| formula | symmetry | case | functional | electron work function [eV] |
|---|---|---|---|---|
| (0 0 1)-oriented RuBiAs surface | P2_1/c, #14 | film 9.0 angstroms in thickness | r2SCAN+SOC | 4.5 |
| (1 1 0)-oriented AuSnSb2 surface | I-42d, #122 | film 4.5 angstroms in thickness | r2SCAN | 4.8 |
| (0 0 1)-oriented B19 VPt surface | - | film 4.7 angstroms in thickness | PBEsol | 5.2 |
| (1 0 0)-oriented SrAg2Bi2 surface | P4/nmm, #129 | film 7.1 angstroms in thickness | r2SCAN | 4.1 |